Simulation summary

Ru5V3 [Cmmm, #65]
functional: r²SCAN
average volume per atom: 13.5 Å3/atom

Zr3S4 [Cmmm]
functional: r²SCAN
bulk modulus B0: 103 GPa

BaMgCoGa2 [P4/mmm]
functional: r²SCAN
fractional change in magnetic moment per fractional change in volume: 2.30
bulk modulus B: 58.9 GPa

Hg2CdS3 [Cmc21]
functional: GW (G₀W₀@r2SCAN)
calculated Eg (direct): 0.93 eV
quasi-particle pole strength at the valence band top: 0.70
Z(CBM): 0.73
calculated band gap with SOC: 0.89 eV
calculated min. direct gap (incl. SOC): 0.89 eV

Rh3RuLa2P4 [P-4m2, #115]
functional: r²SCAN
average atomic basin volume of lanthanum from Bader analysis: 19.5 Å³
average atomic basin volume of ruthenium from Bader analysis: 17.1 Å³
average atomic basin volume of rhodium from Bader analysis: 16.8 Å³
average atomic basin volume of phosphorus from Bader analysis: 15.7 Å³

PuO2(O2)·4H2O [C2/c]
functional: r2SCAN+rVV10
electron effective mass m*: 13.00 mₑ

MnTi5P6O24 [P1, #1]
functional: r2SCAN+U
average atomic basin volume of manganese from Bader analysis: 10.0 Å³
average atomic basin volume of titanium from Bader analysis: 8.5 Å³
average atomic basin volume of phosphorus from Bader analysis: 2.8 Å³
average atomic basin volume of oxygen from Bader analysis: 15.4 Å³

CaLaCo4B4 [P4/mmm]
functional: r²SCAN
Co–B nearest-neighbor distance: 1.95 Å
Ca–B nearest-neighbor distance: 3.01 Å
La–B nearest-neighbor distance: 3.07 Å

Cs2PdH2 [Pnnm]
functional: HSE06
calculated Eg (direct): 2.35 eV
calculated band gap with SOC: 2.28 eV

Ni5Nd2B4 [C2/m, #12]
functional: r²SCAN
second-order elastic constant C44: 68.8 GPa
second-order elastic constant C55: 50.7 GPa
second-order elastic constant C66: 113 GPa
second-order elastic constant C15: 23.5 GPa
second-order elastic constant C25: -9.8 GPa
second-order elastic constant C35: 1.6 GPa

Sn2AuLa [P21/m, #11]
functional: r²SCAN
ρ × λ (worst axis): 131 ×10⁻¹⁶ Ω m²

CuNiSbS3 [P212121]
functional: r²SCAN
number of electrons in occupied 3d states per Cu atom: 9.7
occupied Cu 3d band center relative to the valence band maximum: -2.16 eV
number of electrons in occupied 3d states per Ni atom: 8.7
occupied Ni 3d band center relative to the valence band maximum: -1.83 eV
number of electrons in occupied 5s states per Sb atom: 1.8
occupied Sb 5s band center relative to the valence band maximum: -8.86 eV

Fe2TiGa [P4/mmm]
functional: r²SCAN
Fe-site Vzz: -2.42 ×10²¹ V/m²
iron electric field gradient (EFG) asymmetry parameter: 0.28
Ti-site Vzz: -0.19 ×10²¹ V/m²
titanium electric field gradient (EFG) asymmetry parameter: 0.00
magnitude of the Ti quadrupole coupling constant: 1.11 MHz
highest zero-field quadrupole resonance frequency of the Ti nuclei: 0.238 MHz

AlV6As [Pm-3, #200]
functional: r²SCAN
number of electrons in occupied 4p states per As atom: 3.8
centroid of the occupied As 4p PDOS (EF = 0): -4.72 eV

C12H9Cl2N5OZn2 [C2/c, #15]
functional: r2SCAN+rVV10
average volume per atom: 11.4 Å3/atom

Au4PtMg5 [P4/mmm, #123]
functional: r²SCAN
volume-normalised absorption cross-section of a small spherical particle in water over 400–700 nm: 11 μm²/μm³
volume-normalised absorption cross-section of a small spherical particle in water over 700–1350 nm: 2.1 μm²/μm³

Fe2BaC2 [I4/mmm, #139]
functional: r²SCAN
fractional change in magnetic moment per fractional change in volume: 3.11
bulk modulus B: 97.6 GPa

AlGa5Zr4 [P4/m, #83]
functional: r²SCAN
interband part of Im ε(ω) at a photon energy of 3 eV: 16
interband part of Im ε(ω) at a photon energy of 5 eV: 12

Sr2ScBi2 [Ibam]
functional: r2SCAN+rVV10
Sr-site Vzz: 1.87 ×10²¹ V/m²
strontium electric field gradient (EFG) asymmetry parameter: 0.10
magnitude of the Sr quadrupole coupling constant: 13.8 MHz
highest zero-field quadrupole resonance frequency of the Sr nuclei: 2.29 MHz
Sc-site Vzz: -3.15 ×10²¹ V/m²
scandium electric field gradient (EFG) asymmetry parameter: 0.61

Sc2Cs3Cl9 [R-3c, #167]
functional: HSE06
calculated band-gap energy: 5.40 eV

YWMnSi2 [I-4m2]
functional: r²SCAN
Y 4d partial density of states at the Fermi level per eV per Y atom: 0.73
W 5d partial density of states at the Fermi level per eV per W atom: 0.93
Mn 3d partial density of states at the Fermi level per eV per Mn atom: 0.59
Si 3p partial density of states at the Fermi level per eV per Si atom: 0.13

Sr4In2N [I41/amd]
functional: r²SCAN
second-order elastic constant C11: 70.3 GPa
second-order elastic constant C12: 25.4 GPa
second-order elastic constant C13: 21.5 GPa
second-order elastic constant C33: 57.6 GPa
second-order elastic constant C44: 27.2 GPa
second-order elastic constant C66: 31.2 GPa

Ba4Sr8Ca [R-3m]
functional: r²SCAN
average atomic basin volume of barium from Bader analysis: 52.6 Å³
average atomic basin volume of strontium from Bader analysis: 56.5 Å³
average atomic basin volume of calcium from Bader analysis: 80.8 Å³

HfCe2Li3S6 [C2/m, #12]
functional: r²SCAN
Ce spin moment magnitude (with SOC): 1.01 Bohr magnetons